DFT results

We ran LDA (VWN) on a (001)-oriented surface of intermetallic NiAu8 (I4/mmm) (8.0 Å film) (remark: doubtful) and found that its D(E) averaged from about 0.2 eV below to about 0.2 eV above E_F is 0.385 states/eV per atom.